Computed values

We ran r²SCAN on YP₅ (No. 11) and found that its density is 3.30 g/cm³ and its cohesive energy is 4.16 eV/atom.
When KNa(OH)₂ (No. 11) is calculated with r²SCAN, the formation energy is -1.41 eV per atom.
When MnFeSiO4 (Pnma) is calculated with r2SCAN+U, the bulk modulus is 136 GPa.
When Mn₂Co₅SiB₂ (No. 127) is calculated with r²SCAN (remark: the crystal is unstable), the energy given off on taking up solid S is 1.83 eV per S atom.
When Nd₅Hf₃N₈ (No. 166) is calculated with r²SCAN, the formation energy is -1.71 eV per atom.
When CuNb2O6 (Pbcn) is calculated with r2SCAN+U, the formation energy is -2.51 eV per atom.
We ran HSE06 on CsSb₅Te₈ (No. 12) and found that its computed least direct gap is 0.86 eV.
When Ti2CAs (P63/mmc) (no spin) is calculated with r²SCAN, the volume is 13.3 Å³ per atom.